LaNa2BiS4 (P-1, No. 2) by MACE-MPA-0 (machine-learned potential) => V/N 25.3 Å^3/atom
LuNbSe4 (C2/c, No. 15), +1% biaxial strain in the (001) plane by PET-OMat-S (machine-learned potential) => V/N 24.7 Å^3/atom